Computed values

orthorhombic ZnCu2SiSe2Te2 (space group Fmm2, No. 42)
functional: DFT-r2SCAN
volume: 24 Å³/atom

PbCd3SeTe3 (space group Pmm2)
functional: PET-MAD-S 1.6 (machine-learned potential)
remark: without LO-TO splitting
top optical phonon: 161 cm-1

tetragonal Sc2SbSe (space group P4/mmm, No. 123), in the In2SbSe lattice
functional: DFT-PBEsol
density of states within about 0.2 eV of the Fermi level: 0.569 states/eV per atom
mean Fermi velocity: 4.572 10⁵ m/s

orthorhombic AuRh (space group Fddd, No. 70)
functional: DFT-HSE06
calculated band gap: 0.0 eV

cubic ZnCuRhY (space group F-43m, No. 216), in the YRhPdZn lattice
functional: DFT-r2SCAN
density of states within about 0.2 eV of the Fermi level: 0.556 states/eV per atom
mean Fermi velocity: 5.808 10⁵ m/s

monoclinic InCuMg2Se4 (space group Cm, No. 8)
functional: SG4
volume: 25 Å³/atom

CsGaC2S6 (space group R-3)
functional: DFT-r2SCAN
hole mass (harmonic mean over directions): 1.388 m_e

tetragonal SnMgCuAgTe4 (space group I-4, No. 82), uniaxially strained by +1% along [001]
functional: evGW0@r²SCAN
calculated smallest direct gap: 0.639 eV

monoclinic ThAg2K2S4 (space group C2/m, No. 12), uniaxially strained by +0.8% along [100]
functional: DFT-r2SCAN
energy relative to the unstrained cell: 0.358 meV/atom
uniaxial stress, positive in tension: 0.564 GPa

rhombohedral AlGa4AsSb4 (space group R3m, No. 160)
functional: SevenNet-0 (machine-learned potential)
energy of formation: -0.2 eV/atom

monoclinic Lu2YF3Br6 (space group C2/m, No. 12), uniaxially strained by -1% along [001]
functional: optB88-vdW
energy relative to the unstrained cell: 0.320 meV/atom
uniaxial stress, positive in tension: -0.354 GPa

orthorhombic HfZrO4 (HZO) (space group Pmmn, No. 59), under +1.5% shear between [010] and [100]
functional: DFT-PBEsol
calculated band gap: 4.1 eV

tetragonal Cd2CaGeSi (space group I4mm, No. 107), in the CaAg2GeSi lattice
functional: r²SCAN+D3(BJ)-ATM
density of states within about 0.2 eV of the Fermi level: 0.359 states/eV per atom

Cu2HgGeTeSSe2 (space group P1)
functional: DFT-HSE06
remark: doubtful
calculated smallest direct gap: 0.602 eV

tetragonal RaTe3 (space group P-42_1m, No. 113)
functional: DFT-PBEsol
volume: 35 Å³/atom

Cu2HfAs2 (space group P-3m1)
functional: r²SCAN-L
density of states within about 0.2 eV of the Fermi level: 0.127 states/eV per atom